DFT results

We ran DFT-r2SCAN on the (10-10) facet of Ba-Ir-Ga compound BaIrGa<sub>2</sub> [P6<sub>3</sub>/mmc, no. 194] (t<sub>film</sub> = 11.1 Å) and found that its vacuum work function is 3.11 eV.
When the (001) facet of Zr-Co-Bi compound Zr<sub>3</sub>CoBi [P2<sub>1</sub>/m, no. 11] (t<sub>film</sub> = 13.9 Å) is calculated with DFT-PBEsol, the vacuum work function is 3.38 eV.
When the (110) surface of ZrTi2Nb2N5 [I4mm] (4.4 Å film) is calculated with DFT-r2SCAN, the vacuum work function is 2.60 eV.
We ran r²SCAN+SOC on a (110)-oriented L21 ZrNi<sub>2</sub>Ga surface (t<sub>film</sub> = 10.7 Å) and found that its vacuum work function is 3.89 eV.
When the (10-11) facet of nickel gold tin antimonide (Ni<sub>2</sub>AuSn<sub>2</sub>Sb<sub>2</sub>) [R-3m, no. 166] (t<sub>film</sub> = 11.0 Å) is calculated with OFR2, the vacuum work function is 4.30 eV.
We ran MS1 on the (11-20) facet of magnesium hafnium arsenide (MgHfAs<sub>2</sub>) [R-3m, no. 166] (t<sub>film</sub> = 11.4 Å) and found that its vacuum work function is 4.31 eV.
When the (11-20) surface of CoPdGe2Si2 [R3m] (4.0 Å film) is calculated with SG4, the vacuum work function is 4.45 eV.
When the (100) surface of UCu2Ge2 [I4/mmm] (4.0 Å film) is calculated with DFT-r2SCAN, the vacuum work function is 4.22 eV.
We ran r²SCAN+rVV10 on the (110) facet of Ni-Cu-Al compound NiCuAl<sub>2</sub> [Fm-3m, no. 225] (t<sub>film</sub> = 6.2 Å) and found that its vacuum work function is 4.81 eV.
When the (110) facet of Rh-Ni-Cu-Ga compound RhNiCuGa [F-43m, no. 216] (t<sub>film</sub> = 4.1 Å) is calculated with optB88-vdW, the vacuum work function is 4.86 eV.
We ran r²SCAN+rVV10 on the (100) facet of Ba-Mg-Sn compound BaMg<sub>2</sub>Sn<sub>2</sub> [P4/nmm, no. 129] (t<sub>film</sub> = 7.3 Å) and found that its vacuum work function is 3.62 eV.
When the (10-10) facet of lanthanum bismuth sulfide (La<sub>2</sub>BiS) [R-3m, no. 166] (t<sub>film</sub> = 7.6 Å) is calculated with r²SCAN+SOC, the vacuum work function is 2.85 eV.
When the (10-10) facet of barium tantalum selenide (BaTaSe<sub>3</sub>) [P6<sub>3</sub>/mmc, no. 194] (t<sub>film</sub> = 18.4 Å) is calculated with DFT-r2SCAN, the vacuum work function is 3.16 eV.
We ran DFT-r2SCAN on the (100) surface of HfTiNi2Si2 [Pmn21] (7.4 Å film) and found that its vacuum work function is 4.43 eV.
When a (110)-oriented Nb<sub>6</sub>CP<sub>2</sub> surface [C2/m, no. 12] (t<sub>film</sub> = 9.5 Å) is calculated with DFT-PBEsol, the vacuum work function is 3.73 eV.
When the (110) facet of Sc-Ni-Al compound Sc<sub>2</sub>NiAl [P4/mmm, no. 123] (t<sub>film</sub> = 4.5 Å) is calculated with DFT (LDA), the vacuum work function is 3.64 eV.
When the (010) facet of niobium vanadium carbide (NbV<sub>2</sub>C) [Cmcm, no. 63] (t<sub>film</sub> = 4.4 Å) is calculated with optB88-vdW, the vacuum work function is 3.99 eV.
When the (110) facet of W-Co-Al compound WCo<sub>2</sub>Al [P4/mmm, no. 123] (t<sub>film</sub> = 3.8 Å) is calculated with DFT-HSE06, the vacuum work function is 4.48 eV.
We ran DFT-HSE06 on a (001) slab of Zr-Ti-Nb compound ZrTi<sub>3</sub>Nb<sub>3</sub> (~15 Å thick, indexed on the ordered crystal's axes, outermost Zr replaced by Sc) and found that its vacuum work function is 3.13 eV.
We ran DFT-r2SCAN on a P atom occupying an O lattice site in a sheet of HPbOI (16.7% P doping) (remark: doubtful) and found that its vacuum work function is 5.04 eV.
When the (10-10) surface of CaMgCu [P-62m] (13.0 Å film) is calculated with r²SCAN+D3(BJ)-ATM, the vacuum work function is 2.87 eV.
We ran DFT-PBEsol on the (10-10) surface of Sc2ZrN3 [P-3m1] (13.8 Å film) and found that its vacuum work function is 3.87 eV.
We ran DFT-r2SCAN on the (110) facet of Y-Pt-Al compound Y<sub>2</sub>PtAl [P4/mmm, no. 123] (t<sub>film</sub> = 10.0 Å) and found that its vacuum work function is 3.53 eV.
We ran DFT-r2SCAN on a sheet of TaSn2Se6 and found that its vacuum work function is 5.35 eV.
We ran DFT (LDA) on the (100) facet of Cu-Sn compound CuSn<sub>4</sub> [P4/nbm, no. 125] (t<sub>film</sub> = 9.4 Å) and found that its vacuum work function is 4.53 eV.
We ran DFT-PBEsol on the (11-20) surface of KIrF6 [R-3m] (7.6 Å film) and found that its vacuum work function is 6.99 eV.
When a S atom occupying a Cl lattice site in a sheet of CaZnAsCl (1/8 substitution) is calculated with DFT-HSE06 (remark: doubtful), the vacuum work function is 5.40 eV.
We ran BEEF-vdW on the (001) surface of Sc3Zr2Co2 [C2/m] (22.3 Å film) and found that its vacuum work function is 2.91 eV.
We ran DFT-r2SCAN on a (010)-oriented Sc<sub>5</sub>As<sub>4</sub>Se surface [Immm, no. 71] (t<sub>film</sub> = 8.1 Å) and found that its vacuum work function is 3.68 eV.
When the (101) facet of strontium titanium oxide (Sr<sub>3</sub>Ti<sub>2</sub>O<sub>6</sub>) [I4/mmm, no. 139] (t<sub>film</sub> = 7.6 Å) is calculated with DFT-HSE06, the vacuum work function is 2.00 eV.
We ran DFT-r2SCAN on the (001) facet of Mo-Ni compound MoNi<sub>2</sub> [I4/mmm, no. 139] (t<sub>film</sub> = 21.5 Å) and found that its vacuum work function is 4.16 eV.
We ran DFT-HSE06 on a (001) slab of Ti<sub>3</sub>SiC (~12 Å thick, indexed on the ordered crystal's axes, outermost Ti replaced by Hf) and found that its vacuum work function is 4.00 eV.